[DFT (PBEsol)] Zr3Al2 (P42/mnm, No. 136), (100)-oriented surface, 7.6 Å film: E_surf = 2.03 J/m2
[hybrid DFT (HSE06)] Ru4RhAl5 (P4/mmm, No. 123), (110)-oriented surface, 8.4 Å film: density of electronic states g(E) within roughly 0.2 eV on either side of the Fermi level = 0.493 states/eV per atom
[DFT (r2SCAN)] Ba4PdCuZn2 (P-6m2, No. 187): density of electronic states g(E) within roughly 0.2 eV on either side of the Fermi level = 0.841 states/eV per atom
[r2SCAN+SOC] AgInSn3 (C2/m), (001) surface, 17.4 Å film (remark: doubtful: it includes the strain energy of another functional's geometry): E_surf = 0.48 J/m2
[hybrid DFT (HSE06)] rutile germania, Rh_Ge, 1 in 8: calculated HOMO-LUMO gap = 1.630 eV, net μ_spin per cell = 1 μ_B
[BEEF-vdW] V5Mn6Ge (Cmmm, No. 65), (010)-oriented surface, 6.0 Å film (remark: doubtful): density of electronic states g(E) within roughly 0.2 eV on either side of the Fermi level = 1.045 states/eV per atom, spin polarization near the Fermi level = -40.42 %
[DFT-LDA] TiMo3STe7 (Pm, No. 6), neutral Mo_Te (site 4 of 7), 24-atom cell: density of electronic states g(E) within roughly 0.4 eV on either side of the Fermi level = 0.567 states/eV per atom
[hybrid DFT (HSE06)] Y4ZnAl3 (P4/mmm, No. 123), (110)-oriented surface, 7.5 Å film (remark: doubtful): density of electronic states g(E) within roughly 0.2 eV on either side of the Fermi level = 0.656 states/eV per atom
[r2SCAN+D3(BJ)+SOC] Ta3Mo5 (Im-3m): density of electronic states g(E) within roughly 0.4 eV on either side of the Fermi level = 0.545 states/eV per atom
[DFT (PBEsol)] Sc3CuAl2, slab cut parallel to the (101) plane, about 12 Å thick ({310} on the underlying cubic axes), with Ga for the outermost Al: calculated Eg = 0.00 eV
[r2SCAN+rVV10] Ni2AuCu8 (C2/m, No. 12), (001)-oriented surface, 5.5 Å film (remark: doubtful: it includes the strain energy of another functional's geometry): E_surf = 2.54 J/m2
[r2SCAN+SOC] Y2Rh2Zn (C2/c, No. 15), (010)-oriented surface, 8.0 Å film (remark: doubtful: it includes the strain energy of another functional's geometry): E_surf = 1.49 J/m2
[hybrid DFT (HSE06)] Al3PAs2 (Pm, No. 6), neutral V_As (site 3 of 4), 48-atom cell, from the pure elements: energy of formation = 4.56 eV
[revTPSS] TiSiO4 (titanium orthosilicate) (P-421m, No. 113), (001)-oriented surface, 11.4 Å film (remark: doubtful: it includes the strain energy of another functional's geometry): E_surf = 2.22 J/m2
[DFT (PBEsol)] BaIrO3 (barium iridate) (C2/c, No. 15), Lu_Ba (10-fold site), 1 in 6: density of electronic states g(E) within roughly 0.4 eV on either side of the Fermi level = 0.566 states/eV per atom
[HSE12s] Heusler NbCo2Al, (110)-oriented surface, 4.2 Å film: magnetic moment per atom = 0.50 Bohr magnetons per atom
[DFT (PBEsol)] TaRu3 (P63/mmc), (0001) surface, 8.7 Å film: electron work function = 4.67 eV
[HISS] Zr2TiGa2 (P4/mbm, No. 127): magnetic moment per atom = 0.49 Bohr magnetons per atom
[r2SCAN+SOC] Ni3CuAl6 (P3m1), Zn substituting for Cu, 1 in 4: energy of substitution = 0.66 eV
[PET-OMat-S (machine-learned potential)] LaTl2BiSe4 (P2/m, No. 10), neutral V_Bi, 32-atom cell, from the pure elements: energy of formation = 2.76 eV
[SCAN+rVV10] Mg6S5Se (C2/m, No. 12), (010)-oriented surface, 16.6 Å film: electron affinity = 3.03 eV
[DFT (r2SCAN)] TaSb (P213): V/N = 19.9 Å³/atom
[B1WC] CdSnZn2O4 (Pm, No. 6) (remark: doubtful: a label or description may not fit the structure that was computed): calculated largest spacing between adjacent energy levels near the Fermi level = 1.413 eV, calculated HOMO-LUMO gap = 1.413 eV
[DFT (PBEsol)] AgAlTe2 (I-42d), W substituting for Ag, 1 in 8 (remark: doubtful: a missing or small moment may come from starting with too little spin, or none): energy of substitution = 4.89 eV
[hybrid DFT (HSE06)] Ti4W (P21/m), (010) surface, 9.1 Å film (remark: doubtful: it includes the strain energy of another functional's geometry): E_surf = 2.23 J/m2
[MACE-MPA-0 (machine-learned potential)] Mg4Pd5Cu (P4/mmm, No. 123), (101)-oriented surface, 12.3 Å film: E_surf = 1.48 J/m2
[DFT (r2SCAN)] Ga3Al4As7 (Cm, No. 8), neutral V_Al (site 1 of 4), 28-atom cell, from the pure elements: energy of formation = 4.38 eV
[DFT (PBEsol)] rock-salt uranium arsenide, La_U, 1 in 16: density of electronic states g(E) within roughly 0.4 eV on either side of the Fermi level = 2.770 states/eV per atom, spin polarization near the Fermi level = 72.43 %, maximum local spin moment = 1.905 μ_B
[SevenNet-0 (machine-learned potential)] Sc4GeAs2Se (P2/m, No. 10): bulk elastic modulus = 80 GPa
[BLYP+D3] Ba2SrCl6 (P-62m, No. 189), S_Cl (12-fold site), 2.78% S: net μ_spin per cell = 1 μ_B, maximum local spin moment = 0.747 μ_B
[r2SCAN+D3(BJ)-ATM] CuInTe2 (Pmn21), Cd substituting for Cu, 1 in 8 (remark: doubtful): energy of substitution = -0.01 eV
[DFT (r2SCAN)] Rh3Cu (P-6m2, No. 187), neutral V_Rh (next to 3 Cu and 9 Rh), 36-atom cell (remark: doubtful: the average over energy may be far from the value at the Fermi level itself, and can even change the other way): density of electronic states g(E) within roughly 0.4 eV on either side of the Fermi level = 1.417 states/eV per atom